{"compound": "orthorhombic Pt₂LuBa", "space_group": "Pmmn, no. 59", "method": "DFT (r2SCAN)", "magnetization M [μB per atom]": 0.00}
{"compound": "+0%-strained GaN heterostructure with four AlN and then two GaN monolayers, a top layer of NbN and indium in plane 2 of the channel", "method": "Our DFT code (LDA)", "remark": "planes in order from the GaN", "sheet carrier concentration [10¹²/cm²]": 6.58, "mean value of the barrier height [eV]": 1.57, "minimum buckling height of the nitride planes [Å]": 0.55, "depth of the channel electron gas [Å]": 3.56, "energy spacing of the quantised sub-bands [eV]": 0.808}
{"compound": "orthorhombic BiYO₂Br₂", "space_group": "Pmma, no. 51", "method": "DFT (r2SCAN)", "magnetization M [μB per atom]": 0.00}
{"compound": "orthorhombic Al₂YLaO₆", "space_group": "Pmn2₁, no. 31", "method": "DFT (r2SCAN)", "enthalpy of formation [eV per atom]": -3.60}
{"compound": "NaGe2N3", "space_group": "Cmc21", "method": "DFT (r2SCAN)", "crystallographic density Dx [g/cm^3]": 4.78, "E_coh [eV per atom]": 4.21}
{"compound": "monoclinic TaHfSe₄", "space_group": "C2/m, no. 12", "method": "r2SCAN+rVV10", "crystallographic density Dx [g/cm^3]": 7.95, "energy relative to competing phases [meV atom⁻¹]": 44, "E_coh [eV per atom]": 5.50, "Fermi-level density of states [per eV per atom]": 0.34}
{"compound": "K on Al in CHA-type silica with 3 Ge", "method": "Our DFT code (PBE-D4)", "E_bind(N₂) [kJ/mol]": 28.5, "E_bind(CO₂) [kJ/mol]": 52.6, "restricting pore diameter [Å]": 2.3}
{"compound": "c-Na₃SbS₄", "system": "ion: Na, by: vacancy, directions: 3", "method": "r2SCAN (on a learned potential's structures, which DFT didn't relax again where its forces were small, with any size correction from that potential's own relaxations)", "activation barrier for sodium vacancy migration in three dimensions [eV]": 0.03}
{"compound": "Rh2HfGe", "space_group": "I4/mmm", "method": "DFT (r2SCAN)", "crystallographic density Dx [g/cm^3]": 12.39, "E_coh [eV per atom]": 6.12, "Fermi-level density of states [per eV per atom]": 0.209}
{"compound": "cubic Nb₃YO₃", "space_group": "Pm3̄m, no. 221", "system": "(221)-oriented surface", "method": "DFT (r2SCAN)", "surface energy γ [J m⁻²]": 1.06}
{"compound": "NaReN2", "space_group": "R3m", "system": "(11-20) surface", "method": "DFT (r2SCAN)", "surface energy γ [J m⁻²]": 2.65}
{"compound": "4H polytype of SiC containing 10^20.7 Al dopant atoms/cm³ after 2000 °C growth in a 10^−1 bar hydrogen ambient with anion share 0.5 followed by annealing at 1200 °C", "method": "VASP (PBEsol with hybrid band edges)", "remark": "hydrogen from H2 or its compound with the anion, whichever gives it the lower chemical potential", "log10 p (cm^-3)": 17.79, "acceptor level EA [eV]": 0.354, "log₁₀ of the concentration of compensating charges in cm⁻³": 19.7, "solute supersaturation Δμ [eV]": 0.472}
{"compound": "tetragonal PdLaSi", "space_group": "I4₁md, no. 109", "method": "DFT (PBEsol)", "crystallographic density Dx [g/cm^3]": 6.98, "Fermi-level density of states [per eV per atom]": 0.61}
{"compound": "tetragonal ZnBa₃ON₂", "space_group": "P4/mmm, no. 123", "method": "r2SCAN+rVV10", "average volume per atom [Å3/atom]": 21.8}
{"compound": "BaNH", "space_group": "Pnma", "method": "r2SCAN+rVV10", "average volume per atom [Å3/atom]": 17.0}
{"compound": "Si: silicon with 3 B, 1 N and 1 H added, and 3 Si removed, in charge state −2, structure 9aa14a", "method": "Our DFT code (PBEsol)", "energy relative to the initial configuration [eV]": -1.63}
{"compound": "GaIn[Co(CN)₆]2 framework", "method": "Our DFT code (rVV10)", "bulk modulus K [GPa]": 35.6, "E_bind(H₂O) [kJ/mol]": 38.8, "diameter of the largest included sphere (Di) [Å]": 3.72}
{"compound": "Ba2Pt2SiP", "space_group": "P21", "method": "DFT (r2SCAN)", "enthalpy of formation [eV per atom]": -1.17}
{"compound": "trigonal AlGaNi₂Si", "space_group": "P3m1, no. 156", "method": "DFT (r2SCAN)", "enthalpy of formation [eV per atom]": -0.50}
{"compound": "SrBe2N2", "space_group": "I4/mcm", "method": "r2SCAN+rVV10", "enthalpy of formation [eV per atom]": -1.27}
{"compound": "SiC: 4H-SiC with 3 N added and 1 C removed, structure 4e7b4e", "method": "Our DFT code (PBEsol)", "energy relative to the initial configuration [eV]": -0.26}
{"compound": "orthorhombic LuSi", "space_group": "Pnma, no. 62", "method": "DFT (PBE)", "magnetization M [μB per atom]": 0.00}
{"compound": "RbLuW2O8", "space_group": "P-3m1", "method": "DFT (r2SCAN)", "theoretical minimum direct energy gap [eV]": 5.19}
{"compound": "rhombohedral CdPbBr₃", "space_group": "R3̄, no. 148", "system": "(011̄2)-oriented surface", "method": "r2SCAN+rVV10", "valence band maximum below the vacuum level [eV]": 5.65}